First-principles data

Task: estimate the GGA-PBE result for CdNiSe2 [R3m] (+1.6% biaxial strain in the (0001) plane).
Answer: calculated band gap 0.00 eV

Task: estimate the r2SCAN+D3(BJ) result for In7GaTe4Se4 [Pm].
Answer: calculated band gap 0.49 eV

Q: What does HSE06@PBE give for K₂Ge₂Cl₃Br₃ [P4̄m2]?
A: The calculated band gap is 0.79 eV.

Measurements on TiHfO4 (orthorhombic, Pbcn) find an optical gap of 3.42 eV (film, annealed, indirect allowed transition, XPS Hf:Ti 0.38:0.62, optical absorption).
Q: What does GW (G0W0@PBEsol) give for TiHfO₄ [Cmmm] (on the lattice of GeHfO4)?
A: The calculated band gap is 3.91 eV.

Task: estimate the r²SCAN result for CdAl₂HfO₆ [P3̄m1].
Answer: calculated band gap 2.30 eV

Q: What does GGA-PBE give for zincblende HfC [F4̄3m] (-1.5% uniaxial strain along [001])?
A: The calculated band gap is 0.30 eV.

Task: estimate the HSE result for Sc₂In₃AlN₆ [Pm].
Answer: calculated band gap 2.85 eV

Task: estimate the HSE06@PBE result for Zr₃Ge₃N₈ [R3].
Answer: calculated band gap 3.36 eV